Rh3Ni4, (001) film, slab thickness ca. 12 Å, Miller indices {100} in the underlying cubic lattice, Ru substitution at the outermost Rh positions | DFT-LDA | E_vac − E_F 5.52 eV